Cd2Zn3SeTe4 [R3m], -0.8% uniaxial strain along [1-100] / Stillinger-Weber (force field) / elastic strain energy: 0.391 meV/atom / axial stress under uniaxial loading (tensile positive): -0.509 GPa
LiGaCl4 (lithium gallium chloride) [C2/m], uniaxially strained by +3% along [010] / DFT (LDA) / elastic strain energy: 3.154 meV/atom / axial stress under uniaxial loading (tensile positive): 2.028 GPa
ordered PdNi3Ge3.5Si0.5 [Pm], +1% (001) biaxial strain, out-of-plane dimension fixed / SevenNet-0 (machine-learned potential) / elastic strain energy: 2.657 meV/atom / direction-averaged in-plane stress σip (positive for tension): 2.934 GPa
NdPd2Si2 (neodymium palladium silicide) [I4/mmm], +1.6% equibiaxial strain in (001) / SevenNet-0 (machine-learned potential) / elastic strain energy: 3.651 meV/atom / direction-averaged in-plane stress σip (positive for tension): 2.014 GPa
Fe9Co7 intermetallic [Pm-3m], uniaxially strained by -0.8% along [110] / MEAM (force field) / elastic strain energy: 0.470 meV/atom / axial stress under uniaxial loading (tensile positive): -1.593 GPa
ordered Ge0.125Si0.875 [Amm2], +1% (100) biaxial strain, out-of-plane dimension fixed / GFN1-xTB (tight binding) / elastic strain energy: 2.643 meV/atom / direction-averaged in-plane stress σip (positive for tension): 1.849 GPa
InGaN2 [P-4m2], -3% biaxial strain in the (001) plane / GFN1-xTB (tight binding) / elastic strain energy: 9.812 meV/atom / direction-averaged in-plane stress σip (positive for tension): -3.581 GPa
ordered Mg0.75Zn0.25O [C2/m], -3.6% equibiaxial strain in (001) / PET-OMAD-S+D3(BJ) (machine-learned potential) / elastic strain energy: 29.43 meV/atom / direction-averaged in-plane stress σip (positive for tension): -15.14 GPa